First-principles data

Q: What does DFT-r2SCAN give for TiP2O7 (titanium(IV) pyrophosphate) (P21, monoclinic)?
A: The formation energy is -2.68 eV atom⁻¹.

Task: estimate the PET-OMAD-S+D3(BJ) (machine-learned potential) result for Mg4SnSi3N8 (P3m1, trigonal).
Answer: formation energy -0.90 eV atom⁻¹